Computed values

crystal; symmetry; case; theory; result
AgZnPS3O; P1; -; r²SCAN; calculated energy band gap 2.5 eV
Y2ScGe2; P4/mbm; (100) surface, 14.5 Å film; LDA; calculated energy band gap 0.0 eV
(110) ordered AlP0.5As0.5 surface; I-42d; slab thickness = 7.9 Å; HISS; calculated energy band gap 2.3 eV
Sc4RuInGa2; R-3m; -; HSE06; density of electronic states g(E) within roughly 0.4 eV on either side of the Fermi level 0.306 states/eV per atom